Crystal & Symmetry & Case & Method & Remark & Lattice thermal conductivity perpendicular to the c axis at room temperature [W/m·K] & c-axis lattice thermal conductivity κ$_L$ at room temperature [W/m·K] \\
\hline
indium gallium zinc oxide (ZnInGaO$_4$) & R3m & zinc monovacancy (V_Zn), ordered model, charge -2, no free-carrier scattering, 1e20 defects/cm³ & HSE06 (partly with r2SCAN force constants) + T-matrix and Boltzmann transport & the same calculation in r2SCAN missed its lab check on dopants that give free carriers; the defect's scattering is probably a little low; the real, disordered material conducts heat much less well; a lower structure may have been missed; this charge state may not be the stable one & 20.6 & 15.7 \\